First-principles data

With HSE06+D3(BJ), we obtain for LiSe5S3 (space group P1) (remark: doubtful: it includes the strain energy of another functional's geometry) an E_mix (ref. LiSe8 and LiS8, both C2/m) of 21.89 meV/atom.